Calculations on 2L-CaPSe3 with r2SCAN+rVV10 yield an out-of-plane interlayer stiffness of 37.6 GPa/nm, an interlayer sliding stiffness of 13.8 GPa/nm and a gap between the layers' outermost nuclei of 3.22 Å.
With r2SCAN+rVV10, we obtain for bilayer TaNi2Te2 an out-of-plane interlayer stiffness of 49.2 GPa/nm, an interlayer sliding stiffness of 16.5 GPa/nm and a gap between the layers' outermost nuclei of 3.28 Å.
With r2SCAN+rVV10, we obtain for two-layer arsenic (group 64) (remark: this method failed a lab check: normal stiffness) an out-of-plane interlayer stiffness of 88.7 GPa/nm.
With r2SCAN+rVV10, we obtain for bilayer PtSe2 an out-of-plane interlayer stiffness of 39.9 GPa/nm, an interlayer sliding stiffness of 36.0 GPa/nm and a gap between the layers' outermost nuclei of 2.80 Å.